Calculated properties

compound; space group; theory; result
Ta3WMo8; Immm, orthorhombic; r2SCAN; "interband ε_2 at 0.5 eV 48; interband ε_2 at 0.75 eV 37; interband ε_2 at 1 eV 40; interband ε_2 at 1.25 eV 38; interband ε_2 at 1.5 eV 32; interband ε_2 at 2 eV 25"
TmIrSn; P-62m, hexagonal; r2SCAN; "interband ε_2 at 0.5 eV 58; interband ε_2 at 0.75 eV 26; interband ε_2 at 1 eV 16; interband ε_2 at 1.25 eV 15; interband ε_2 at 1.5 eV 15; interband ε_2 at 2 eV 11"
LaPd2Zn3; P6/mmm, hexagonal; r2SCAN; "interband ε_2 at 3 eV 8.7; interband ε_2 at 5 eV 7.2"
MgIn2; Cmcm; r2SCAN; "interband ε_2 at 0.5 eV 174; interband ε_2 at 0.75 eV 116; interband ε_2 at 1 eV 95; interband ε_2 at 1.25 eV 47; interband ε_2 at 1.5 eV 30; interband ε_2 at 2 eV 12"
Ca4PtIn; C2/c, monoclinic; r2SCAN; "interband ε_2 at 0.5 eV 55; interband ε_2 at 0.75 eV 47; interband ε_2 at 1 eV 36; interband ε_2 at 1.25 eV 24; interband ε_2 at 1.5 eV 19; interband ε_2 at 2 eV 11"
CaAuZn2; Cmcm, orthorhombic; r2SCAN; "interband ε_2 at 0.5 eV 134; interband ε_2 at 0.75 eV 65; interband ε_2 at 1 eV 50; interband ε_2 at 1.25 eV 36; interband ε_2 at 1.5 eV 23; interband ε_2 at 2 eV 13"
YMg2Pd4Sn; R-3m, rhombohedral; r2SCAN; "interband ε_2 at 3 eV 11; interband ε_2 at 5 eV 6.0"
La3Rh2Ga3; C2/m, monoclinic; r2SCAN; "interband ε_2 at 0.5 eV 54; interband ε_2 at 0.75 eV 47; interband ε_2 at 1 eV 38; interband ε_2 at 1.25 eV 32; interband ε_2 at 1.5 eV 27; interband ε_2 at 2 eV 20"